When the reaction O-SiMe2Cl* + O3 → O-SiMeCl(OOOMe)* (oxidant's insertion; following O-H* + SiMe2Cl2 → O-SiMe2Cl* + HCl; the grafted Si is bonded to one O of the surface) on α-cristobalite SiO2(101) with 4.9 single silanols per nm² (1.63 nm² cell) is calculated with ωB97M-V//r2SCAN+rVV10 (remark: not checked against measurements; one determinant describes ozone poorly), the transition-state energy relative to the adsorbed state is 1.27 eV, the transition-state energy relative to the separated reactants is 1.19 eV, the backward reaction barrier is 4.22 eV and the overall activation energy, largest rise from any state to a later one is 1.27 eV.

We ran rev-vdW-DF2 on CH$_2$N adsorbed on the Al/Cu-terminated (101) surface of θ-CuAl$_2$ and found that its net adsorbate charge (Bader partitioning of the electron density) is -2.27 e, its work-function difference between the surface with and without the adsorbate, one adsorbate per 1.41 nm² is -0.14 eV and its harmonic ν$_{max}$ of the adsorbate is 2946 cm-1.

We ran LAK on r2SCAN geometries on an O atom (bonded to 1 In and 2 Ga; 3.55 Å from the defect) at interstitial H (charge -1; as a hydroxyl; nearest metals Ga at 2.4 Å, In at 2.5 Å, In at 2.6 Å, In at 2.6 Å and In at 2.9 Å) in amorphous In-Ga oxide (In:Ga = 2:1) (remark: such values missed their lab check; a learned potential made the glass; it may ionize in a larger cell; metals trap two of the electrons, and in HSE06 such forms are almost never as stable as charge +1) and found that its ¹⁷O quadrupolar coupling constant C_Q is 4.33 MHz.

We ran LC-ωPBE-D3(BJ)/SMD//B3LYP-D4 on H$_3$O⁺-mediated Al–N bond hydrolysis in Al(NH$_2$)$_2$(NH$_3$)–NHAl(NH$_2$)$_2$(NH$_3$) (AlN cluster model) in aqueous solution (3 further explicit waters, etchant at 1 mol/L, hydrolysis) (remark: this method missed its lab check; the metal has fewer neighbors than in many solids, so may react far more easily than its film; the metal may hold too few waters; ωB97M-V's barriers on metals are below measured ones; forms with a further bridge, which can be much lower, were left out) and found that its effective activation Gibbs energy at 25 °C (maximum rise above the lowest preceding minimum, reactants included) is 57.4 kJ mol⁻¹ and its log10 of the per-bond transition state theory rate in s⁻¹ at 25 °C in 1 M etchant is 2.7.

When Pd diffusing interstitially in zincite (OZn) (path: the lowest for long-range travel, charge 0) is calculated with DFT (r2SCAN) (remark: not checked against measurements), the migration barrier E$_m$ is 0.90 eV.

When an interstitial H atom neighboring a substitutional Zr impurity at the Sc site in cubic O$_3$Sc$_2$ [Ia-3] (in its lowest form at each charge) is calculated with hybrid DFT (HSE06) (remark: not checked against measurements), the algebraically smallest eigenvalue of P$_{ij}$, the elastic dipole tensor, in the 0 charge state (positive if the crystal expands) is 3.2 eV, the intermediate eigenvalue of the elastic dipole tensor in charge state 0 (positive for lattice expansion) is 4.1 eV and the largest principal value of the elastic dipole tensor in charge state 0 (positive for lattice expansion) is 6.1 eV.

We ran rev-vdW-DF2 on the elementary step CHCHC* → CHC* + CH* on the Al-terminated D0₂₃-ZrAl$_3$(110) slab and found that its TS bond distance of the cleaving C–C bond is 2.09 Å, its rigid-slab imaginary frequency at the first-order saddle point, given as a positive number is 367 cm-1, its net atomic Bader charges summed over the adsorbate in the transition state is -3.20 e and its ΔE$_{ZPE}$‡ for the forward reaction is -0.10 eV.

When an O atom (bonded to 4 In; 2.61 Å from the defect) at an O vacancy holding two H (charge 0; as two H on metals; the missing O was bonded to 4 In; nearest metals In at 2.2 Å, In at 2.2 Å, In at 2.2 Å, In at 2.4 Å and In at 3.7 Å) in amorphous indium-gallium oxide (3:1 In:Ga) is calculated with HSE06 on r2SCAN geometries (remark: such values missed their lab check; a learned potential made the glass), the ¹⁷O quadrupolar coupling constant C_Q is -3.28 MHz.

We ran RPBE//rev-vdW-DF2 on SiH2OC(CF3)(CHC(CF3)(O)) adsorbed on Rh(100) (remark: the same calculation in rev-vdW-DF2 missed its lab check; some starts fell apart, so it may be short-lived) and found that its formation energy w.r.t. H$_2$O(g), CH$_4$(g), SiH$_4$(g), HF(g) and H$_2$(g) is 10.24 eV.

When a substitutional S impurity at the N site in CN$_4$Si$_2$ [Aea2] (on the 8b site with 1 C neighbours at a mean 1.21 Å, with the pure elements as reservoirs) is calculated with hybrid DFT (HSE06) (remark: not checked against measurements), the charge-state -2 formation energy (E$_F$ at the VB maximum) is 10.67 eV.

We ran RPBE ΔSCF on r2SCAN+rVV10 geometries on a C atom (in C5H5Co; bonded to H, 2 C and Co; one of 5 alike) of the adsorbed product of the step CoCp2 → Co(C5H5)* + C5H5* on bare (110)-oriented molybdenum surface (coverage 0.89 per nm²) (remark: its lab check passed, but had no case like this; the product may have lower forms) and found that its C 1s binding energy (referenced to the Fermi level, calibrated to one measured line) is 284.55 eV.

When a substitutional Co impurity at the Si site in sinoite (N$_2$OSi$_2$) (charge +1, spin 3, about C1 symmetry, nucleus: Si with 1 O at 1.61 Å and 3 N at 1.71 to 1.75 Å, 3.09 Å from the atom with the most spin) is calculated with DD-PBE0 on HSE06 geometries (remark: the isotropic part lacks core polarization), the isotropic hyperfine interaction with the ²⁹Si nucleus is 4.01 MHz and the axial spin-dipolar term b of the ²⁹Si A-tensor (A∥ = a$_{iso}$ + 2b) is -0.34 MHz.